Simulation summary

baddeleyite (ZrO2), Ge_Zr-Cl_O complex, charge 0, spin 1/2, on the O site with 3 Zr at a mean 2.09 Å, about C1 symmetry, nucleus: Zr with 6 O at 2.05 to 2.24 Å and 1 Cl at 2.44 Å, 4.57 Å from the atom with the most spin
functional: r2SCAN on HSE06 geometries
remark: this charge is never the stable one
quadrupolar coupling constant of ⁹¹Zr: -14.8 MHz
Voronoi spin population of the atom: 0.026 electrons